Calculated properties

r2SCAN molecular dynamics gives a primary knock-on silicon atom in N4 Si3 (β-Si3N4 crystal structure, CN = 4 (N), 182-atom box at 0 K, knocked away from a bond partner at ca. 3° to their bond axis, 68° from a direct hit on a bonded neighbour, inclined 87° to c, N atom 4.8 Å downrange at a lateral offset of 1.4 Å) a maximum PKA displacement at a recoil energy of 18.8 eV of 2.87 Å and a maximum PKA displacement at a recoil energy of 22.6 eV of 3.55 Å. r2SCAN molecular dynamics gives a primary knock-on gallium atom in cubic Ga1 Sb1 (No. 216) (PKA bonded to 4 Sb, 144-atom supercell, T = 0 K, recoil about 3° off [-1-1-1] and 68° from the direction to a bonded neighbor, impact parameter 2.3 Å with the Sb atom 4.5 Å ahead) a maximum PKA displacement at a recoil energy of 5.76 eV of 3.60 Å, a maximum PKA displacement at a recoil energy of 6.31 eV of 5.44 Å and a maximum PKA displacement at a recoil energy of 6.91 eV of 5.38 Å.